[DFT (PBEsol)] PtNi₃GeSi₃ (Pm): minimum first-shell coordination distance d_min of Ni = 2.294 Å, maximum first-shell Ni–neighbour separation r_max = 2.805 Å
[DFT (PBE)] ScNbNi₂ (Pm): minimum first-shell coordination distance d_min of Ni = 2.619 Å, maximum first-shell Ni–neighbour separation r_max = 3.053 Å